Simulation summary

[r2SCAN+rVV10] amorphous HfO2, reaction Hf-O + H2S → Hf-SH + H-O of one molecule with one Hf-O bond, at one 2.48 Å bond picked as typical, with the attacked Hf bonded to 7 O, and the leaving O to 3 Hf at angles of 96° and 138° to the bond (remark: this method missed its lab check on reaction energies; a learned potential made the glass; other bonds change too; the search is unsure in glasses with a metal; the molecule falls apart with no barrier; the attacked bond doesn't fully break; includes a lasting rearrangement of the glass): free energy of reaction (each gas at 1 bar, 25 °C) = 2.85 eV, free energy of reaction (each gas at 1 bar, 400 °C) = 3.55 eV, free energy of reaction (each gas at 1 bar, 900 °C) = 4.43 eV
[r2SCAN on HSE06 geometries] AsGa, Ta in an interstitial position, charge +2, spin 3/2, about Td symmetry, nucleus: Ga with 4 As at 2.45 to 2.46 Å, 8.39 Å from the atom with the most spin, mean of 24 alike (remark: the isotropic part lacks core polarization; in a test radical the isotropic part was over 25% off the all-electron value): isotropic ⁶⁹Ga hyperfine coupling a = 1.44 MHz, axial ⁶⁹Ga hyperfine coupling b (A∥ = a + 2b) = 0.13 MHz